Simulation summary

* RbAuTe4 (C2/c): r2SCAN+rVV10 size of the Au NMR quadrupolar coupling C_Q 372 MHz, maximum gold nuclear quadrupole resonance (NQR) frequency 187 MHz
* YIrAsO (P4/nmm), 193Ir Mössbauer spectrum: r2SCAN Mössbauer quadrupole splitting of iridium 1.00 mm/s, main component V_zz of the EFG tensor at Ir 6.48 ×10²¹ V/m², Ir-site field-gradient asymmetry parameter 0.00
* film of MgF2(110) on InSb(110): r2SCAN+rVV10 with HSE06 band edges (remark: this method missed its lab check) barrier height for electrons going from the substrate to the film 3.22 eV
* BaGa2Ge2O8 (P21/c), Ga-site Co, 4e site at (0.43, 0.08, 0.73), most favorable growth conditions for the defect: r2SCAN with HSE06 band edges (remark: further charges may be stable) energy of formation for net charge +2 with the electron chemical potential at the VBM -0.86 eV, energy of formation for net charge +1 with the electron chemical potential at the VBM -1.00 eV, energy of formation for net charge 0 with the electron chemical potential at the VBM 0.82 eV
* CaLaP (I4/mmm): r2SCAN+rVV10 main component V_zz of the EFG tensor at Ca -1.29 ×10²¹ V/m², Ca-site field-gradient asymmetry parameter 0.22, size of the Ca NMR quadrupolar coupling C_Q 1.27 MHz, maximum calcium nuclear quadrupole resonance (NQR) frequency 0.271 MHz, main component V_zz of the EFG tensor at La 2.41 ×10²¹ V/m², size of the La NMR quadrupolar coupling C_Q 12.0 MHz
* Mg15Mn (P-6m2): r2SCAN + spin-orbit coupling Mn orbital moment for magnetization along the c axis 0.016 μB, Mn orbital magnetic moment (spin quantization axis along a) 0.016 μB
* HfMoMn4 (F-43m): r2SCAN paramagnetic Curie temperature θ_p -2130 K
* TiGeO4 (P21/c), Ti-site Nb: r2SCAN with HSE06 band edges (remark: further charges may be stable) trap level E_t − E_v (+1/0) 2.88 eV, trap depth E_c − E_t (+1/0) 0.35 eV